crystal, functional, surface energy γ [J/m²], Δμ at which the surface clears [eV], averaged surface stress [N/m], margin to a phase boundary [eV], energy of segregation [eV]
C in Si(001) at −1.5% strain under Br at Δμ = −0.48 eV, r2SCAN, 0.840, -1.05, 0.00138, 0.55, -0.260